Calculated properties

crystal  method  remark  rate per path of descending the step by a hop (25 °C) [s⁻¹]  rate per path of descending the step by a hop (100 °C) [s⁻¹]  rate per path of descending the step by a hop (250 °C) [s⁻¹]  rate per path of descending the step by a hop (400 °C) [s⁻¹]
single silver adatom at a close-packed step of Ir(100)  transition-state theory on r2SCAN+rVV10  this method missed its lab check on barriers  1.4  410  260000  9.3e+06